Calculations on trigonal Hf2 S7 Se3 Zr3 (P3m1, #156) with rev-vdW-DF2 (remark: doubtful: the gap is so narrow that the bands may be crossed or inverted) yield a calculated direct gap Eg,dir of 0.662 eV.